Simulation summary

Compound  Symmetry  Functional  Result
AuCu4Tb  F-43m, cubic  r2SCAN  plasma frequency 3.31 eV; rms band velocity at the Fermi level 3.54 ×10⁵ m/s; ρ·λ 19.2 ×10⁻¹⁶ Ω m²
HfCuAl  P-62m, no. 189  r2SCAN  atomic volume 16.1 Å3/atom
LiAlI4  I-4  r²SCAN+rVV10  calculated minimum direct band gap with spin-orbit coupling 3.89 eV
C<sub>8</sub>H<sub>5</sub>N<sub>4</sub>NaO<sub>4</sub>  P-1, no. 2  r²SCAN+rVV10  electron effective mass parallel to the layers 5.8 mₑ; electron DOS mass m<sub>de</sub> 6.3 mₑ; N<sub>c</sub> at room temperature 3.9e+20 cm^-3; splitting between the lowest and second-lowest conduction bands 0.00 eV; hole effective mass m<sub>h</sub>* 19 mₑ; hole eff. mass (in-plane) 16 mₑ
C<sub>6</sub>H<sub>7</sub>BrN<sub>2</sub>O<sub>2</sub>  Fdd2, no. 43  r²SCAN + SOC  valence-band spin splitting 0.00 meV; energy separation of the spin-split conduction bands 0.00 meV
Sc<sub>6</sub>AlAs<sub>2</sub>  P-62m, no. 189  r2SCAN  minimum Sc–Al interatomic distance 2.76 Å; minimum Sc–As interatomic distance 2.77 Å
CaRu2Sb3  Cmcm  r2SCAN  mean Bader charge on calcium atoms 1.39 e; mean Bader charge on ruthenium atoms -0.50 e; mean Bader charge on antimony atoms -0.13 e
V<sub>7</sub>Ge  Pm-3, no. 200  r2SCAN  number of electrons in occupied 3d states per V atom 4.0; band center ε_3d − E<sub>F</sub> of occupied V states -1.49 eV; number of electrons in occupied 4s states per Ge atom 1.4; band center ε_4s − E<sub>F</sub> of occupied Ge states -9.66 eV; number of electrons in occupied 4p states per Ge atom 3.3; band center ε_4p − E<sub>F</sub> of occupied Ge states -3.69 eV
WCo  P6<sub>3</sub>/mmc, no. 194  r2SCAN  ρλ figure of merit along the worst transport axis 26.0 ×10⁻¹⁶ Ω m²
Co<sub>2</sub>NpBr<sub>8</sub>  C2/m, no. 12  r²SCAN+U+rVV10  Np magnetic moment 3.00 Bohr magnetons
Sr<sub>2</sub>CuAuAs<sub>2</sub>  P-6m2, no. 187  r2SCAN  reflectivity for light of wavelength 450 nm 47 %; reflectivity for light of wavelength 550 nm 49 %; reflectivity for light of wavelength 633 nm 41 %; reflectivity for light of wavelength 650 nm 39 %
Ba2MgIn3Al4  P-4m2  r2SCAN  reflectivity for light of wavelength 450 nm 62 %; reflectivity for light of wavelength 550 nm 59 %; reflectivity for light of wavelength 633 nm 61 %; reflectivity for light of wavelength 650 nm 60 %